Calculations on As3 Ge2 Sn1 (#12) with r²SCAN+rVV10 yield a ∂E_g/∂p of -217 meV/GPa, a theoretical band gap volume deformation potential of 5.04 eV and a bulk modulus (K) of 23.2 GPa.
Calculations on Fe1 Ge2 La1 O7 (#14) with r²SCAN+U yield a ∂E_g/∂p of 6.7 meV/GPa, a theoretical band gap volume deformation potential of -0.89 eV, a theoretical a_V (lowest direct gap) of -0.74 eV, a logarithmic volume derivative of the magnetic moment of 0.02 and a bulk modulus (K) of 133 GPa.
With r²SCAN+U, we obtain for ZnVF6 (P-1) a ∂E_g/∂p of -41.5 meV/GPa, a theoretical band gap volume deformation potential of 0.95 eV, a theoretical a_V (lowest direct gap) of 0.11 eV, a logarithmic volume derivative of the magnetic moment of 0.00 and a bulk modulus (K) of 22.9 GPa.
With DFT-r2SCAN, we obtain for Ba1 O6 Rh1 Te1 (#149) a ∂E_g/∂p of -3.7 meV/GPa, a theoretical band gap volume deformation potential of 0.34 eV, a theoretical a_V (lowest direct gap) of 0.35 eV, a logarithmic volume derivative of the magnetic moment of 0.12 and a bulk modulus (K) of 91.8 GPa.
Calculations on Rb2 Se2 (#189) with r²SCAN+rVV10 yield a ∂E_g/∂p of -38.8 meV/GPa, a theoretical band gap volume deformation potential of 0.63 eV, a theoretical a_V (lowest direct gap) of -0.46 eV and a bulk modulus (K) of 16.3 GPa.
Calculations on K2 Li2 Pa1 Se4 (#12) with r²SCAN+rVV10 yield a ∂E_g/∂p of -27.0 meV/GPa, a theoretical band gap volume deformation potential of 0.87 eV, a theoretical a_V (lowest direct gap) of 0.87 eV, a logarithmic volume derivative of the magnetic moment of 0.13 and a bulk modulus (K) of 32.0 GPa.
With r²SCAN+rVV10, we obtain for Zn(BF4)2 (C2/m) a ∂E_g/∂p of 49.5 meV/GPa, a theoretical band gap volume deformation potential of -0.77 eV, a theoretical a_V (lowest direct gap) of -0.77 eV and a bulk modulus (K) of 15.6 GPa.
Calculations on Bi1 Nd1 O6 Sr2 (#14) with DFT-r2SCAN (remark: 4f levels left out) yield a ∂E_g/∂p of 43.7 meV/GPa, a theoretical band gap volume deformation potential of -5.35 eV, a theoretical a_V (lowest direct gap) of -6.05 eV and a bulk modulus (K) of 122 GPa.
With DFT-r2SCAN, we obtain for Mo4 Na4 O16 Zr1 (#88) a ∂E_g/∂p of 13.7 meV/GPa, a theoretical band gap volume deformation potential of -0.74 eV, a theoretical a_V (lowest direct gap) of -0.74 eV and a bulk modulus (K) of 54.2 GPa.
With r²SCAN+U+rVV10, we obtain for Ag1 Cr1 F6 (#2) a ∂E_g/∂p of -19.4 meV/GPa, a theoretical band gap volume deformation potential of 0.76 eV, a theoretical a_V (lowest direct gap) of 0.50 eV, a logarithmic volume derivative of the magnetic moment of -0.12 and a bulk modulus (K) of 39.3 GPa.
Calculations on Br5 In1 Pb2 (#14) with r²SCAN+rVV10 yield a ∂E_g/∂p of -142 meV/GPa, a theoretical band gap volume deformation potential of 3.70 eV, a theoretical a_V (lowest direct gap) of 3.70 eV and a bulk modulus (K) of 26.1 GPa.
Calculations on Cl8 Eu1 Sr3 (#139) with r²SCAN+rVV10 yield a ∂E_g/∂p of -69.3 meV/GPa, a theoretical band gap volume deformation potential of 2.79 eV, a theoretical a_V (lowest direct gap) of 2.63 eV, a logarithmic volume derivative of the magnetic moment of 0.00 and a bulk modulus (K) of 40.2 GPa.
With r²SCAN+U, we obtain for Cs3 F7 Mn1 (#127) a ∂E_g/∂p of -19.9 meV/GPa, a theoretical band gap volume deformation potential of 0.52 eV, a theoretical a_V (lowest direct gap) of 0.54 eV, a logarithmic volume derivative of the magnetic moment of 0.04 and a bulk modulus (K) of 26.2 GPa.
With DFT-r2SCAN, we obtain for niter (KNO3) a ∂E_g/∂p of -34.2 meV/GPa, a theoretical band gap volume deformation potential of 0.63 eV, a theoretical a_V (lowest direct gap) of 0.60 eV and a bulk modulus (K) of 18.6 GPa.
Calculations on B1 Ca2 N3 Sr1 (#123) with DFT-r2SCAN yield a ∂E_g/∂p of -9.0 meV/GPa, a theoretical band gap volume deformation potential of 0.72 eV, a theoretical a_V (lowest direct gap) of 0.69 eV and a bulk modulus (K) of 80.5 GPa.
Calculations on Cs2Au2Se3 (C2/c) with r²SCAN+rVV10 yield a ∂E_g/∂p of -91.5 meV/GPa, a theoretical band gap volume deformation potential of 1.47 eV, a theoretical a_V (lowest direct gap) of 1.21 eV and a bulk modulus (K) of 16.1 GPa.
With DFT-r2SCAN, we obtain for Eu2 O12 W3 (#15) a ∂E_g/∂p of 39.1 meV/GPa, a theoretical band gap volume deformation potential of -2.77 eV, a theoretical a_V (lowest direct gap) of -2.87 eV, a logarithmic volume derivative of the magnetic moment of 0.11 and a bulk modulus (K) of 70.9 GPa.
Calculations on C7H7NO6Sr (#2) with r²SCAN+rVV10 yield a ∂E_g/∂p of -49.3 meV/GPa, a theoretical band gap volume deformation potential of 1.30 eV, a theoretical a_V (lowest direct gap) of 1.15 eV and a bulk modulus (K) of 26.3 GPa.
With r²SCAN+rVV10, we obtain for C8H14O12Zn (#2) a ∂E_g/∂p of -87.1 meV/GPa, a theoretical band gap volume deformation potential of 2.08 eV, a theoretical a_V (lowest direct gap) of 1.98 eV and a bulk modulus (K) of 23.8 GPa.
Calculations on Mg1 O9 Sb2 Sr3 (#164) with DFT-r2SCAN yield a ∂E_g/∂p of 63.3 meV/GPa, a theoretical band gap volume deformation potential of -9.18 eV, a theoretical a_V (lowest direct gap) of -9.24 eV and a bulk modulus (K) of 145 GPa.
Calculations on Fe2 O8 P2 Sr1 (#14) with r²SCAN+U yield a ∂E_g/∂p of -18.2 meV/GPa, a theoretical band gap volume deformation potential of 1.50 eV, a theoretical a_V (lowest direct gap) of 1.46 eV, a logarithmic volume derivative of the magnetic moment of 0.02 and a bulk modulus (K) of 82.3 GPa.
With DFT-r2SCAN, we obtain for Ba1 Ir1 O6 Pt1 (#149) a ∂E_g/∂p of -4.3 meV/GPa, a theoretical band gap volume deformation potential of 0.41 eV, a logarithmic volume derivative of the magnetic moment of 0.13 and a bulk modulus (K) of 94.6 GPa.
With r²SCAN+rVV10, we obtain for Ba1 Ho2 S4 (#62) (remark: 4f levels left out) a ∂E_g/∂p of -39.7 meV/GPa, a theoretical band gap volume deformation potential of 2.69 eV, a theoretical a_V (lowest direct gap) of 2.69 eV and a bulk modulus (K) of 67.8 GPa.
With r²SCAN+U, we obtain for Ce1 Cr4 Mn3 O12 (#204) a ∂E_g/∂p of 8.9 meV/GPa, a theoretical band gap volume deformation potential of -1.96 eV, a logarithmic volume derivative of the magnetic moment of 0.20 and a bulk modulus (K) of 219 GPa.
With DFT-r2SCAN, we obtain for Al1 La1 S4 Sr1 (#11) a ∂E_g/∂p of -81.1 meV/GPa, a theoretical band gap volume deformation potential of 3.43 eV and a bulk modulus (K) of 42.4 GPa.
Calculations on Cr1 Fe1 Ga1 Ti1 (#216) with DFT-r2SCAN yield a ∂E_g/∂p of -19.6 meV/GPa, a theoretical band gap volume deformation potential of 2.81 eV, a theoretical a_V (lowest direct gap) of 3.03 eV, a logarithmic volume derivative of the magnetic moment of 1.16 and a bulk modulus (K) of 143 GPa.
With r²SCAN+rVV10, we obtain for Ba1 Cu1 La1 Te3 (#62) a ∂E_g/∂p of -38.0 meV/GPa, a theoretical band gap volume deformation potential of 1.40 eV, a theoretical a_V (lowest direct gap) of 1.40 eV and a bulk modulus (K) of 36.7 GPa.
Calculations on Mn4 O12 Sr7 (#14) with r²SCAN+U yield a ∂E_g/∂p of 8.7 meV/GPa, a theoretical band gap volume deformation potential of -0.76 eV, a theoretical a_V (lowest direct gap) of -0.91 eV, a logarithmic volume derivative of the magnetic moment of 0.21 and a bulk modulus (K) of 87.8 GPa.
With r²SCAN+rVV10, we obtain for FeTaTe3 (P21/m) a ∂E_g/∂p of -40.0 meV/GPa, a theoretical band gap volume deformation potential of 1.00 eV, a theoretical a_V (lowest direct gap) of 1.18 eV, a logarithmic volume derivative of the magnetic moment of 0.47 and a bulk modulus (K) of 25.1 GPa.
Calculations on KIO2F2 (Pca21) with DFT-r2SCAN yield a ∂E_g/∂p of -114 meV/GPa, a theoretical band gap volume deformation potential of 2.58 eV, a theoretical a_V (lowest direct gap) of 2.61 eV and a bulk modulus (K) of 22.6 GPa.
Calculations on N2 O6 Zn1 (#146) with r²SCAN+rVV10 yield a ∂E_g/∂p of -7.2 meV/GPa, a theoretical band gap volume deformation potential of 0.26 eV, a theoretical a_V (lowest direct gap) of -0.71 eV and a bulk modulus (K) of 35.8 GPa.
Calculations on Bi2 Mn1 Ni1 O6 (#15) with r²SCAN+U yield a ∂E_g/∂p of 24.2 meV/GPa, a theoretical band gap volume deformation potential of -3.26 eV, a theoretical a_V (lowest direct gap) of -3.24 eV, a logarithmic volume derivative of the magnetic moment of 0.26 and a bulk modulus (K) of 135 GPa.